{"compound": "La2Co7", "space_group": "R-3m", "expt.": "La2Co7 (P63/mmc): saturation moment per atom = 0.733 μB", "method": "r²SCAN", "magnetisation [T]": 0.81, "spin polarisation at Fermi level [%]": -69}
{"compound": "C9H6N3O7Tb", "space_group": "P-1", "method": "r2SCAN+rVV10", "electron mass (at 5° from the normal to the ac plane) [m_e]": 2.6, "electron mass (at 4° from a) [m_e]": 14, "electron mass (at 4° from the normal to the ab plane) [m_e]": 36}